amorphous SiO₂ film surface with an areal OH density of 4.1/nm², reaction O-[C3H9Si]* + AlMe2(OiPr) → O-AlMe(OiPr)* + [C3H9Si]Me (AlMe2(OiPr) = isopropoxodimethylaluminium) at a full inhibitor layer of (dimethylamino)trimethylsilane (bound by SiMe3(NMe2) + H* → SiC3H9* + C2H7N; 2.8 per nm²), less one molecule per cell,, surface cell area 1.45 nm² / ωB97M-V//r2SCAN+rVV10 (remark: not checked against measurements; one patch of a glass that a learned potential made; the slab has a lower form) / transition-state energy (relative to the separated reactants): 0.45 eV / activation barrier (from the adsorbed state): 1.60 eV / reaction energy (from the separated reactants to the adsorbed products): -1.38 eV / reaction energy (from the separated reactants to the separated products): -1.28 eV